DFT results

cubic perovskite PbKCl3 / optB88-vdW (remark: without LO-TO splitting) / top optical phonon: 176 cm-1
Sn2HfZrO6 in P4/mmm / DFT-PBE / volume: 14.4 Å³/atom
orthorhombic ordered Ge0.25Si0.75O2 in Cmmm, under +2.25% shear between [010] and [001] / rigid-ion Morse (force field) / energy relative to the unstrained cell: 1.454 meV/atom / shear stress: 2.419 GPa
tetragonal AlIn2Sb3 in I-4m2, under biaxial strain of +0.5% in the (001) plane / DFT-PBEsol (remark: without LO-TO splitting) / top optical phonon: 302 cm-1